Compound; Symmetry; measured; Method; Result
CdSnGe2As4; P1, #1; -; PET-OMat-S (machine-learned potential); E_form 0.01 eV/atom
chalcopyrite cadmium tin phosphide; -; band gap 1.17 eV (chalcopyrite, direct, lowest interband transition A); DFT-HSE06; calculated minimum vertical band gap 1.209 eV